First-principles data

[r2SCAN on r2SCAN+rVV10 geometries] (101) surface of α-cristobalite SiO2 with a single-silanol density of 4.9 nm⁻², C atom (in a molecule with no bond to the surface; bonded to 2 H, N and C; one of 4 alike) of intact adsorbed Zr(NEtMe)4, adsorbed at a surface density of 0.61 × 10¹⁴ per cm² (remark: at best metastable, as a reacted form is lower): Bader charge on C in the ground state = 0.41 e, QTAIM charge of C in the presence of the core hole, including the hole's charge = -0.73 e, Bader electrons gained by the adsorbate upon core-hole creation (overestimates the charge transfer) = 0.05, spread of the C 1s initial-state shifts across like atoms (highest minus lowest) = 0.52 eV
[r2SCAN on r2SCAN+rVV10 geometries] pristine β-Si3N4(0001), C atom (in C12H9Co2O6; bonded to C and 2 Co, and to Si of the surface) of reacted dicobalt hexacarbonyl tert-butylacetylene (split into C12H9Co2O6 (on N and Si) and H (on N)), adsorbed at a surface density of 0.67 × 10¹⁴ per cm² (remark: the surface is metastable, as it has a lower form; other products may be lower): Bader charge on C in the ground state = -1.07 e, QTAIM charge of C in the presence of the core hole, including the hole's charge = -1.58 e, Bader electrons gained by the adsorbate upon core-hole creation (overestimates the charge transfer) = 0.29
[r2SCAN on r2SCAN+rVV10 geometries] bare Mo(110) surface, C atom (bonded to H and 2 C, and to 3 Mo of the surface) of intact adsorbed Pt(MeCp)Me3, adsorbed at a surface density of 0.89 × 10¹⁴ per cm² (remark: partly dissociated, with a bond stretched by over 18%): Bader charge on C in the ground state = -0.37 e